Simulation summary

Within Hartree-Fock, the point defect Bi_Mn in Cd2MnHgTe4 (Pmm2) (1/4 substitution) is found to have a net spin moment of the cell of 4 μB and a largest spin moment on one atom of 4.853 μB.

The point defect Cd_Mn in Cs2MnF5 (P4/mmm) (1/4 substitution) was studied in PBEsol+SOC (remark: not the ground state), where its net spin moment of the cell equals 11 μB, its largest spin moment on one atom equals 3.457 μB and its largest orbital moment on one atom, in size equals 0.029 μB.

The neutral point defect Vac_As (site 1 of 2) in ordered AlAs0.5Sb0.5 (P3m1) (simulation box of 32 atoms) was studied in PBEsol (remark: doubtful), where its net spin moment of the cell equals 0.327 μB and its largest spin moment on one atom equals 0.024 μB.

The neutral point defect Vac_Cl (site 5 of 7) in TlBi2Cl7 (P-1) (simulation box of 40 atoms) was studied in r²SCAN, where its net spin moment of the cell equals 1.004 μB and its largest spin moment on one atom equals 0.399 μB.

The point defect As_O in cubic strontium titanium oxide (1/24 substitution) was studied in HSE06, where its net spin moment of the cell equals 1 μB and its largest spin moment on one atom equals 0.358 μB.

The neutral point defect Vac_Sn in SnGeSi4N8 (I-4) (simulation box of 56 atoms) was studied in WC, where its net spin moment of the cell equals 4 μB and its largest spin moment on one atom equals 0.664 μB.

The neutral point defect Vac_Cl in Cs2SrCdCl6 (Fm-3m) (simulation box of 30 atoms) was studied in vdW-DF2 (remark: doubtful: a missing or small moment may come from starting with too little spin, or none), where its net spin moment of the cell equals 0.000 μB and its largest spin moment on one atom equals 0.000 μB.

The point defect H_O in Zn2SiO4 (zinc silicate) (I-42d) (1/16 substitution) was studied in r2SCAN+D4, where its net spin moment of the cell equals 1 μB and its largest spin moment on one atom equals 0.077 μB.

The point defect Mn_Zn (4-fold site) in ordered inverse spinel zinc orthotitanate (1/8 substitution) was studied in PBEsol+U, where its net spin moment of the cell equals 5 μB and its largest spin moment on one atom equals 4.573 μB.

Within r2SCAN+rVV10, the point defect I_Te in Cd4MnSe4Te (I-4) (1/4 substitution) (remark: doubtful: the moment doesn't fit the electron count, so bands are partly filled on this k-mesh) is found to have a net spin moment of the cell of 19.25 μB and a largest spin moment on one atom of 4.413 μB.

The point defect Pb_Na in CsKNa2Te2 (C2/m) (1/8 substitution) was studied in N12, where its net spin moment of the cell equals 0.925 μB and its largest spin moment on one atom equals 0.235 μB.

The neutral point defect Vac_Cs (11-fold site) in Cs3CdBr5 (I4/mcm) (simulation box of 36 atoms) was studied in GAM, where its net spin moment of the cell equals 1 μB and its largest spin moment on one atom equals 0.177 μB.